Simulation summary

Formula & System & Method & Remark & Arrhenius activation energy of the reaction from the adsorbed state (250 °C) [eV] & Log10 of the rate constant of the reaction from the adsorbed state in s⁻¹ (250 °C) & Log10 of the reverse rate constant in s⁻¹ (250 °C) & Log10 of the reaction probability per collision (250 °C) \\
\hline
methylated amorphous SiO2 (a model of SiOCH), with 2.8 Si-CH3 and 1.4 OH per nm² & reaction O-H* + B2H6 → O-BH2* + BH3* + H2 (with further changes of bonds), 1.45 nm² cell, gas at 10 Pa & transition-state theory on ωB97M-V//r2SCAN+rVV10 & r2SCAN+rVV10 missed its lab check on sticking probabilities; one patch of a glass that a learned potential made; other bonds change too; the slab may have a lower form & 1.13 & 0.8 & 3.3 & -10.7 \\